Calculated properties

Task: estimate the r2SCAN+rVV10 result for the reaction O-H* + MoOF4 → O-MoF4(OH)* on amorphous MoO3 with 4.1 OH per nm² (a model of molybdenum's native oxide) (1.46 nm² cell) (remark: not checked against measurements; one patch of a glass that a learned potential made).
Answer: reaction energy with the products still adsorbed, referenced to the separated reactants -0.25 eV

Q: What does r2SCAN+rVV10 give for the etch step F2(g) → F (on a further Si) + F (on its neighbour Si), with the surface's Si-Si parted (the first reaction of F2 near the Si-Si dimer bond of (*Si)2(*SiH)SiH; doped with P; P in place of a subsurface Si, two bonds from the site) on Si(100)-(2×1), with one H on each dimer atom (1.18 nm² cell) (remark: not checked against measurements; the path was followed in a higher electronic state)?
A: The energy of the product relative to the separated reactants is -6.09 eV.

Task: estimate the rev-vdW-DF2 result for the dissociation of adsorbed HCO into adsorbed CO and H on Rh(211) (remark: not checked against measurements).
Answer: surface reaction energy ΔE, each adsorbate in its own cell -0.99 eV

Q: What does r2SCAN+rVV10//rev-vdW-DF2 give for the reaction MoOCl2* → MoCl2* + O* on Si-terminated tetragonal MoSi2(112) (remark: this method puts whole depositions too far uphill)?
A: The surface reaction energy ΔE, each adsorbate in its own cell is -0.61 eV.

Q: What does optB88-vdW//rev-vdW-DF2 give for the reaction MoO2I2* + Zn* → MoO2I* + ZnI* on Mo(110) (remark: this method puts whole depositions too far uphill; a bond is so stretched that an adsorbate may be little more than its pieces)?
A: The surface reaction energy ΔE, each adsorbate in its own cell is -0.12 eV.

Q: What does RPBE//rev-vdW-DF2 give for the reaction CH3NCH* + O* → CH3NC* + OH* on the Cu(111) surface (remark: not checked against measurements)?
A: The surface reaction energy ΔE, each adsorbate in its own cell is -0.63 eV.

Task: estimate the optB88-vdW//r2SCAN+rVV10 result for the reaction NH2* + Si(OH)(OtBu)3 → C12H27O4Si* + NH3 (Si(OH)(OtBu)3 = tris(tert-butoxy)(hydroxy)silane) on amorphous Si3N4 with 4.3 NH2 and 4.3 NH per nm² (1.16 nm² cell) (remark: not checked against measurements; its edge-sharing tetrahedra may be unusually reactive; one patch of a glass that a learned potential made; the gaseous product is hardly bound there; the slab has a lower form).
Answer: reaction energy with the products still adsorbed, referenced to the separated reactants -1.81 eV

Q: What does RPBE//rev-vdW-DF2 give for the reaction of adsorbed C6H6 with adsorbed O to form adsorbed cyclic CCHCHCHCHCH and adsorbed OH on Ru(10-11) (remark: not checked against measurements)?
A: The surface reaction energy ΔE, each adsorbate in its own cell is 0.57 eV.

Task: estimate the RPBE//rev-vdW-DF2 result for the reaction Ti(CH3CH(CH3)O)* + H* → Ti* + CH3CH(CH3)OH* on Si-terminated C54-TiSi2(111) (remark: this method puts whole depositions too far uphill).
Answer: surface reaction energy ΔE, each adsorbate in its own cell 1.79 eV

Q: What does RPBE//rev-vdW-DF2 give for the reaction Ta(N(CH3)2)3(NH3)* → Ta(HN(CH3)2)(N(CH3)2)2(NH2)* on N-terminated ε-TaN(10-11) (remark: this method puts whole depositions too far uphill)?
A: The surface reaction energy ΔE, each adsorbate in its own cell is -0.22 eV.

Task: estimate the RPBE//rev-vdW-DF2 result for CH3CCHC(a) → CH2CCHC(a) + H(a) on CoSi2(110)-Co/Si (remark: not checked against measurements).
Answer: surface reaction energy ΔE, each adsorbate in its own cell 0.37 eV

Task: estimate the ωB97M-V//r2SCAN+rVV10 result for the reaction O-[C3H9Si]* + Ru(EtCp)2 → O-Ru(EtCp)* + [C3H9Si]EtCp (Ru(EtCp)2 = bis(ethylcyclopentadienyl)ruthenium) at a full inhibitor layer of (dimethylamino)trimethylsilane (bound by SiMe3(NMe2) + H* → SiC3H9* + C2H7N; 2.8 per nm²), less one molecule per cell, on a-SiO2 slab with 4.1 surface OH per nm² (A = 1.45 nm² per cell) (remark: not checked against measurements; one patch of a glass that a learned potential made; the slab has a lower form).
Answer: reaction energy with the products still adsorbed, referenced to the separated reactants 2.75 eV